β-barium metaborate, under uniaxial strain of +1% in the [0001] direction
functional: M11
theoretical Eg^dir: 11.72 eV

tetragonal LaEuMn2O6 in P4/mmm
functional: DFT-PBEsol
remark: doubtful: the average over energy may be far from the value at the Fermi level itself, and can even change the other way
average DOS within approximately ±0.2 eV of the Fermi level: 1.246 states/eV per atom

tetragonal La2SbSe in P4/mmm
functional: PET-OMat-S (machine-learned potential)
energy relative to the ordered R-3m structure: 17.40 meV atom⁻¹

orthorhombic Ag2NiGeSe4 in Pmn2_1
functional: DFT-PBEsol
atomic volume: 22.9 Å³/atom

Lu3ScSb4 in Pm-3m, -1.5% uniaxial strain along [111]
functional: rMS-RPBEl
remark: doubtful
589 nm extinction coefficient: 2.120

rhombohedral Ti3Mo2C2N3 in R3m, pressure: 12 GPa
functional: PET-OMat-S (machine-learned potential)
atomic volume: 9.6 Å³/atom

Mg2SnSiN4 in I-42m, +0.5% uniaxial strain along [001]
functional: DFT-PBEsol
atomic volume: 12.1 Å³/atom

trigonal Ba2Sc3GaO8 in P3
functional: DFT-HSE06
E_f: -3.03 eV per atom